Simulation summary

compound; symmetry; case; method; remark; hole conductivity effective mass (directional harmonic mean) [m_0]
K4ZnP2; No. 20; under biaxial strain of +4.5% in the (001) plane, other dimensions fixed; r2SCAN meta-GGA; doubtful; 1.509
rock-salt CsF; No. 225; at 2 gigapascals; DFT-LDA; -; 1.594
NaLiClBr; No. 160; -2.25% [0001] uniaxial strain; MS2; doubtful; 1.135
CdInAlO4; No. 160; +2% [11-20] uniaxial strain; DFT (PBEsol); doubtful: the differences between the cells may be largely numerical noise or rounding; 2.659
InGa4P5; No. 119; lattice parameters set to InGa4As5 values; r2SCAN meta-GGA; -; 0.169
W4SSe7; No. 6; -; GFN1-xTB (tight binding); -; 0.792
SnWO5; No. 107; -; DFT (PBE); doubtful; 1.565
Si2GeO6; No. 5; under biaxial strain of +3.6% in the (001) plane, other dimensions fixed; DFT (PBEsol); doubtful; 3.330